First-principles data

| Compound | Space group | Method | Calculated bandgap energy [eV] |
|---|---|---|---|
| ordered Ta0.5Nb0.5Te2 | R3m, No. 160 | HSE06+D3(BJ) | 0.00 |